Simulation summary

According to rVV10, chalcopyrite InLiTe2 has a calculated band gap of 1.2 eV. As measured, InLiTe2 (I-42d) has a band gap of 1.5 eV (tetragonal, direct).
According to r²SCAN+D4, BaSn2S5 (space group Pccn) has a calculated band gap of 2.0 eV. Experimentally, BaSn2S5 (orthorhombic) has a band gap of 2.35 eV (single crystal, approximate value).
At the DFT-HSE06 level, Ba2GdInTe5 (space group Cmc21) (on the r2SCAN+rVV10 structure) shows a calculated band gap of 1.4 eV.
At the G0W0 from r²SCAN+U level, lanthanum orthoferrite (FeLaO3) (on the r2SCAN+U structure) shows a calculated band gap of 3.8 eV.